First-principles data

We ran r2SCAN+rVV10 with HSE06 band edges on a Na2PtO2 (011)/Cu2HgSiTe4 (103) heterostructure and found that its valence offset (film less substrate) is -0.0738 eV and its conduction offset (film less substrate) is 2.42 eV.
When silver (100)/scandium disilicate (010), fit 4 is calculated with r2SCAN+rVV10, the shortest distance across is 2.42 Å and the interface dipole is 0.897 eV.
We ran r2SCAN on Er2Ni2Al in Immm and found that its shear modulus is 41 GPa and its Young's modulus is 110 GPa.
When Gd5Si3 on Si(001) is calculated with r2SCAN with HSE06 band edges (remark: 4f levels left out), the electron barrier is 0.158 eV and the hole barrier is 0.961 eV.
When titanium trialuminide (101)/aluminum fluoride (11-20) is calculated with r2SCAN+rVV10, the shortest distance across is 1.88 Å and the interface dipole is -1.69 eV.
When the gallium/cadmium sulfide (10-10) interface is calculated with r2SCAN with HSE06 band edges (remark: this method failed a lab check: a barrier's change between two contacts on one III–V crystal; this method failed a lab check: a barrier's change between two nitrides or other such compounds on Si or Ge), the electron barrier is -0.0325 eV and the hole barrier is 2.20 eV.
When a HoRh (111)/aluminum arsenide (100) Schottky contact, fit 3 is calculated with r2SCAN+rVV10 with HSE06 band edges (remark: this method failed a lab check: a barrier's change between two metals on one substrate; 4f levels left out), the electron barrier is 0.887 eV and the hole barrier is 1.09 eV.
When zirconium (0001)/barium fluoride (111), fit 2 is calculated with r2SCAN+rVV10 (remark: this method failed a lab check: work of separation), the work of separation is 0.776 J/m².
We ran r2SCAN+rVV10 with HSE06 band edges on a RbTmO2 (10-14)/silicon (111) heterostructure (remark: 4f levels left out) and found that its valence offset (film less substrate) is -3.96 eV and its conduction offset (film less substrate) is 0.0426 eV.
We ran r2SCAN+rVV10 on strontium oxide (100)/tetragonal zirconia (100), fit 3 and found that its work of separation is 1.91 J/m², its shortest distance across is 2.22 Å and its interface dipole is -2.42 eV.
We ran dielectric-dependent PBE0 on the interface between a-Al0.8Nb0.2O1.7 and gallium nitride (remark: a learned potential made the glass) and found that its calculated insulator gap is 6.67 eV.
We ran r2SCAN with hybrid band edges on the interface between a-Ta0.6Hf0.4O2.3 and gallium nitride (remark: a learned potential made the glass) and found that its hole barrier is 0.919 eV.
We ran r2SCAN+rVV10 with HSE06 band edges on an YMg (100)/InGaP2 (100) [zincblende (110)] Schottky contact (remark: this method failed a lab check: a barrier's change between two metals on one substrate) and found that its electron barrier is 0.879 eV and its hole barrier is 0.901 eV.
When Cu2CdSiSe4 (010)/Sr4P2O (110) is calculated with r2SCAN+rVV10, the work of separation is 0.375 J/m², the shortest distance across is 3.28 Å and the interface dipole is 1.62 eV.
When the vanadium disilicide/InGaAs2 (001) interface is calculated with r2SCAN, the interface energy is 1.49 J/m².
When double-layer PbBi2Te4 is calculated with r2SCAN+rVV10, the normal stiffness is 29.5 GPa/nm, the shear stiffness is 17.3 GPa/nm and the gap between the layers' outermost nuclei is 2.94 Å.